Computed values

At the optB86b-vdW level, AlSbSe<sub>3</sub> (space group R3m, no. 160) shows an elastic modulus C<sub>33</sub> of 42.18 GPa, an elastic modulus C<sub>44</sub> of 12.83 GPa and a Voigt-Reuss-Hill Poisson ratio ν<sub>VRH</sub> of 0.287.
According to DFT-PBEsol, Ag<sub>2</sub>GeSc (space group P4/mmm, no. 123) has an elastic modulus C<sub>33</sub> of 118.4 GPa, an elastic modulus C<sub>44</sub> of 37.59 GPa, an orientationally averaged unscreened plasma frequency of 5.455 eV, an intraband plasma frequency ω<sub>p</sub> (E ∥ ab) of 5.187 eV, a c-axis unscreened plasma energy of 5.956 eV and a ρ<sub>0λ</sub> averaged over transport directions of 10.76 10⁻¹⁶ Ω m².
At the DFT-PBEsol level, AuNiSn (space group I4/mmm, no. 139) shows an elastic modulus C<sub>33</sub> of 215.1 GPa, an elastic modulus C<sub>44</sub> of 18.46 GPa, a Voigt-Reuss-Hill Poisson ratio ν<sub>VRH</sub> of 0.397, a longitudinal acoustic velocity (polycrystalline average) of 3.712 km s⁻¹, an isotropic aggregate V<sub>S</sub> of 1.538 km s⁻¹ and an elastic Debye temperature θ<sub>D</sub> of 201.6 K.
According to DFT-PBEsol, AlNiP (space group P4/nmm, no. 129) has an elastic modulus C<sub>33</sub> of 292.6 GPa, an elastic modulus C<sub>44</sub> of 59.08 GPa, an orientationally averaged unscreened plasma frequency of 2.212 eV, an intraband plasma frequency ω<sub>p</sub> (E ∥ ab) of 2.269 eV, a c-axis unscreened plasma energy of 2.095 eV and a ρ<sub>0λ</sub> averaged over transport directions of 48.58 10⁻¹⁶ Ω m².
According to DFT-PBEsol, CNSi<sub>2</sub>Zr<sub>4</sub> (space group P-3m1, no. 164) has an elastic modulus C<sub>33</sub> of 299.5 GPa, an elastic modulus C<sub>44</sub> of 132.9 GPa, a Voigt-Reuss-Hill Poisson ratio ν<sub>VRH</sub> of 0.251, a longitudinal acoustic velocity (polycrystalline average) of 7.131 km s⁻¹, an isotropic aggregate V<sub>S</sub> of 4.113 km s⁻¹ and an elastic Debye temperature θ<sub>D</sub> of 545.9 K.
At the DFT-PBEsol level, Ag<sub>2</sub>IrY<sub>3</sub> (space group P-3m1, no. 164) shows an elastic modulus C<sub>33</sub> of 152.2 GPa, an elastic modulus C<sub>44</sub> of 34.15 GPa, an orientationally averaged unscreened plasma frequency of 4.740 eV, an intraband plasma frequency ω<sub>p</sub> (E ∥ ab) of 4.755 eV, a c-axis unscreened plasma energy of 4.711 eV and a ρ<sub>0λ</sub> averaged over transport directions of 11.91 10⁻¹⁶ Ω m².
According to AM05, Mg3Pt2Au (space group P4/mmm) has an elastic modulus C<sub>33</sub> of 140.0 GPa, an elastic modulus C<sub>44</sub> of 78.26 GPa, a Voigt-Reuss-Hill Poisson ratio ν<sub>VRH</sub> of 0.307, a longitudinal acoustic velocity (polycrystalline average) of 4.051 km s⁻¹, an isotropic aggregate V<sub>S</sub> of 2.137 km s⁻¹ and an elastic Debye temperature θ<sub>D</sub> of 282.6 K.
At the DFT-PBEsol level, Ba<sub>4</sub>MgSn (space group P4/mmm, no. 123) shows an elastic modulus C<sub>33</sub> of 14.60 GPa, an elastic modulus C<sub>44</sub> of 11.15 GPa and a Voigt-Reuss-Hill Poisson ratio ν<sub>VRH</sub> of 0.278.
At the DFT-HSE06 level, Al<sub>3</sub>CuIr (space group I4mm, no. 107) shows an elastic modulus C<sub>33</sub> of 155.1 GPa, an elastic modulus C<sub>44</sub> of 24.66 GPa, a Voigt-Reuss-Hill Poisson ratio ν<sub>VRH</sub> of 0.370, a longitudinal acoustic velocity (polycrystalline average) of 4.941 km s⁻¹, an isotropic aggregate V<sub>S</sub> of 2.243 km s⁻¹ and an elastic Debye temperature θ<sub>D</sub> of 312.6 K.
At the DFT-PBEsol level, Pb<sub>8</sub>S<sub>3</sub>Se<sub>4</sub>Te (space group R3m, no. 160) shows an elastic modulus C<sub>33</sub> of 77.56 GPa, an elastic modulus C<sub>44</sub> of 48.46 GPa, a Voigt-Reuss-Hill Poisson ratio ν<sub>VRH</sub> of 0.264, a longitudinal acoustic velocity (polycrystalline average) of 3.417 km s⁻¹, an isotropic aggregate V<sub>S</sub> of 1.933 km s⁻¹ and an elastic Debye temperature θ<sub>D</sub> of 211.0 K.
According to DFT-PBEsol, BaMg2AgZn (space group I4mm) has an elastic modulus C<sub>33</sub> of 52.20 GPa, an elastic modulus C<sub>44</sub> of 18.90 GPa, an orientationally averaged unscreened plasma frequency of 4.940 eV, an intraband plasma frequency ω<sub>p</sub> (E ∥ ab) of 5.008 eV, a c-axis unscreened plasma energy of 4.801 eV and a ρ<sub>0λ</sub> averaged over transport directions of 13.23 10⁻¹⁶ Ω m².
At the DFT-r2SCAN level, AlGaTe<sub>3</sub> (space group R32, no. 155) shows an elastic modulus C<sub>33</sub> of 96.81 GPa, an elastic modulus C<sub>44</sub> of 12.52 GPa, a Voigt-Reuss-Hill Poisson ratio ν<sub>VRH</sub> of 0.349, a longitudinal acoustic velocity (polycrystalline average) of 3.717 km s⁻¹, an isotropic aggregate V<sub>S</sub> of 1.788 km s⁻¹ and an elastic Debye temperature θ<sub>D</sub> of 198.3 K.
According to DFT-PBEsol, AgCdPtZn (space group P4mm, no. 99) has an elastic modulus C<sub>33</sub> of 123.0 GPa, an elastic modulus C<sub>44</sub> of 38.32 GPa, an orientationally averaged unscreened plasma frequency of 6.898 eV, an intraband plasma frequency ω<sub>p</sub> (E ∥ ab) of 6.675 eV, a c-axis unscreened plasma energy of 7.323 eV and a ρ<sub>0λ</sub> averaged over transport directions of 10.67 10⁻¹⁶ Ω m².
According to DFT-PBEsol, Sc2WB6 (space group P6/mmm) has an elastic modulus C<sub>33</sub> of 424.7 GPa, an elastic modulus C<sub>44</sub> of 257.4 GPa, a Voigt-Reuss-Hill Poisson ratio ν<sub>VRH</sub> of 0.134, a longitudinal acoustic velocity (polycrystalline average) of 9.163 km s⁻¹, an isotropic aggregate V<sub>S</sub> of 5.956 km s⁻¹ and an elastic Debye temperature θ<sub>D</sub> of 931.2 K.
At the DFT-PBEsol level, MoRu<sub>6</sub>Ti (space group P4/mmm, no. 123) shows an elastic modulus C<sub>33</sub> of 416.5 GPa, an elastic modulus C<sub>44</sub> of 179.7 GPa, a Voigt-Reuss-Hill Poisson ratio ν<sub>VRH</sub> of 0.296, a longitudinal acoustic velocity (polycrystalline average) of 6.551 km s⁻¹, an isotropic aggregate V<sub>S</sub> of 3.528 km s⁻¹ and an elastic Debye temperature θ<sub>D</sub> of 488.7 K.
At the DFT-PBEsol level, Al<sub>5</sub>HfTaTi (space group P4/mmm, no. 123) shows an elastic modulus C<sub>33</sub> of 226.8 GPa, an elastic modulus C<sub>44</sub> of 99.49 GPa, a Voigt-Reuss-Hill Poisson ratio ν<sub>VRH</sub> of 0.221, a longitudinal acoustic velocity (polycrystalline average) of 5.855 km s⁻¹, an isotropic aggregate V<sub>S</sub> of 3.503 km s⁻¹ and an elastic Debye temperature θ<sub>D</sub> of 453.9 K.